Calculated properties

When a single S adatom on 4% biaxially tensile-strained freestanding monolayer 2H-WS2 is calculated with rev-vdW-DF2 (remark: not checked against measurements), the neutral-defect formation energy with μ_S from α-S is 1.13 eV, the energy of formation when neutral, tungsten-rich environment is 2.30 eV and the energy of formation when neutral, sulfur-rich environment is 1.13 eV.